Computed values

[CCSD(T)//PBE0-D3(BJ)] gas-phase reaction SeMe(OH) → SeMe + OH (remark: not checked against measurements): bond dissociation energy at 298 K (as an enthalpy) = 263.0 kJ/mol